Computed values

When a (110) thin film of ScHf$_3$Pt$_2$ (about 8 Å thick (on the ordered crystal's own axes), with Ti for the outermost Sc) is calculated with r²SCAN, the magnetization M is 0.14 μB/atom. We ran vdW-DF3-opt1 on a neutral missing Si atom (site 6 of 6) in Si$_3$GeSn$_2$ (P3m1, #156) (36-atom cell, from the pure elements) (remark: doubtful: it includes the strain energy of another functional's geometry) and found that its E$_{form}$ is 1.16 eV. We ran r2SCAN+D3(BJ) on Se (C2/c) (remark: doubtful: it relaxed to a cell whose proportions differ from the given one's by over 8%) and found that its directional harmonic mean hole mass ⟨1/m$_h$*⟩⁻¹ is 0.298 m0, its G$_H$ is 8.22 GPa, its aggregate Young's modulus Y (VRH) is 20.70 GPa and its Hill-averaged Poisson ratio is 0.259. Experimentally, Se (amorphous) has a shear modulus of 3.69 GPa (derived from measured elastic constants), a Young's modulus of 9.86 GPa (ultrasonic sound velocity) and a Poisson's ratio of 0.33. Experimentally, Se (trigonal, P3121) has a hole mass of 1.4 m_e (density-of-states). We ran BEEF-vdW on the (111) surface of Ti$_6$Al$_2$C (Fm$\bar{3}$m, #225) (9.4 Å film) and found that its workfunction is 4.46 eV. We ran PBEsol+DMFT on a substitutional Rh impurity at the Al site in NiAl$_2$O$_4$ (I4$_1$/amd, #141) (1 in 8) and found that its highest long-lived on-site d-electron moment in the paramagnetic (PM) phase is 1.906 Bohr magnetons and its max. d-shell μ$_{inst}$ is 1.933 Bohr magnetons. We ran HSE06+D3(BJ) on BaBi$_2$F$_{12}$ (P$\bar{1}$, #2) and found that its average electron effective mass is 0.93 m0. We ran rev-vdW-DF2 on a substitutional P impurity at the Te site (site 2 of 3) in PtPd$_3$Te$_8$ (C2/m, #12) (1 in 24) and found that its electronic DOS in a window of about ±0.4 eV centered on the Fermi energy is 0.444 states/eV per atom. We ran OFR2 on a substitutional Mg impurity at the In site in Sr$_3$Ag$_9$In$_2$ (C2/m, #12) (1 in 4) and found that its electronic DOS in a window of about ±0.4 eV centered on the Fermi energy is 0.421 states/eV per atom. When Y6FeSn2 (P-62m) is calculated with PBEsol+SOC, the electronic DOS in a window of about ±0.2 eV centered on the Fermi energy is 0.835 states/eV per atom, the maximum local spin moment is 1.413 Bohr magnetons and the maximum absolute site-resolved orbital moment m$_{orb}$ is 0.037 Bohr magnetons. When the (100) surface of Li$_2$BaGeO$_4$ (I$\bar{4}$2m, #121) (8.1 Å film) is calculated with HISS+SOC, the electron affinity is 2.43 eV. When a substitutional Sn impurity at the In site (site 2 of 3) in YSc$_3$In$_3$N$_7$ (Cm, #8) (1 in 9) is calculated with HSE, the calculated largest spacing between adjacent energy levels near the Fermi level is 2.374 eV and the calculated E$_{LUMO}$ − E$_{HOMO}$ is 0.000 eV. When Pt substituting for Cu in TiCu2Al (Fm-3m) (1 in 16) is calculated with r2SCAN-L (remark: doubtful: it includes the strain energy of another functional's geometry), the substitution energy E$_{sub}$ is -1.53 eV.